rev-vdW-DF2 predicts that hydrogen loss from adsorbed HCOOH (HCOOH* → HCOO* + H*) on the Ru(0001) slab carrying 1.9 preadsorbed C5H4Me groups per nm² (slab area 1.59 × 10⁻¹⁴ cm² per cell) (remark: this method missed its lab check on clean surfaces' barriers; the clean surface's cell may differ in width) has a transition-state destabilisation relative to the clean surface, both energies referenced to the gas (positive = less stable) of -0.05 eV.

RPBE//rev-vdW-DF2 predicts that the reaction N2H4* → 2 NH2* on Ir(111) precovered with 7.8 Cl per nm² (1.03 nm² cell) (remark: the search may have missed a lower arrangement of the layer; the saddle is mainly another motion than the bond's breaking) has a transition-state destabilisation relative to the clean surface, both energies referenced to the gas (positive = less stable) of 0.73 eV.